1. ordered Sc0.5In0.5N [P-4m2]: a thermal average over PBEsol's bands (fitted to HSE06's) electrons' conductivity mass on HSE06's bands 0.291 mₑ